Computed values

[r2SCAN] β1-Cu3Al: formation energy from the elements = -0.18 eV per atom [measured: Cu3Al (phase not stated): formation enthalpy -16.8 kcal/mol (298 K)]